Calculated properties

PBE run on KLiO [P6₃/mmc] finished: heat of formation = -1.34 eV/atom
PBEsol with the coupling to phonons run on BRuSr [P4/nmm] finished: electronic specific heat coefficient γ = 5.55 mJ/(mol K²)